Q: What does HSE12s give for Cu8U3ScSi8 [I4mm, no. 107] (+4.5% isotropic strain within the (001) plane)?
A: The calculated bandgap is 0.00 eV.

Q: What does HSE12 give for Pb5Ge6C [Pm]?
A: The calculated bandgap is 0.00 eV.

Task: estimate the PBEsol+DMFT result for MoHf3N3 [R3m, no. 160] (P = 3 GPa).
Answer: calculated bandgap 0.00 eV

Q: What does rev-vdW-DF2 give for ZrTiNi4Te6 [Pm]?
A: The calculated bandgap is 0.00 eV.

Q: What does PBEsol give for Ag4CoY5 [P4/mmm, no. 123]?
A: The calculated bandgap is 0.00 eV.

Q: What does rev-vdW-DF2 give for Ge3Sc2Se3Te3 [R3m, no. 160] (P = 2 GPa)?
A: The calculated bandgap is 0.00 eV.

Task: estimate the PBEsol result for Zn6S3SeTe2 [Cm].
Answer: calculated bandgap 0.59 eV

Task: estimate the evGW0@PBEsol result for SrCaSe4 [P4/nbm].
Answer: calculated bandgap 1.81 eV

Q: What does HSE03+SOC give for Pb2In6Ba [P4/mmm, no. 123]?
A: The calculated bandgap is 0.00 eV.

Q: What does HSE06 give for La6As3PSe2 [C2/m, no. 12]?
A: The calculated bandgap is 0.00 eV.

Q: What does rVV10 give for C7H16F3NO3S [P-1, no. 2] (P = 2 GPa)?
A: The calculated bandgap is 6.17 eV.

Q: What does HSE06 give for MnLaNP [P4/nmm, no. 129] (-1.5% isotropic strain within the (001) plane)?
A: The calculated bandgap is 0.00 eV.